r2SCAN meta-GGA gives an O atom (bonded to 1 In and 2 Zn; to 1 In and 3 Zn without the defect; 3.22 Å from the defect) at interstitial H (charge -1; as a hydroxyl; nearest metals Zn at 2.4 Å, Zn at 2.4 Å, Ga at 2.7 Å, In at 3.0 Å and Zn at 3.4 Å) in low-density amorphous InGaZnO4 (5.24 g/cm³) (remark: such values missed their lab check; a learned potential made the glass; metals trap two of the electrons, and in HSE06 such forms are almost never as stable as charge +1; includes a lasting rearrangement of the glass) a ¹⁷O quadrupolar coupling constant C_Q of 3.63 MHz and a η (EFG) of 0.09.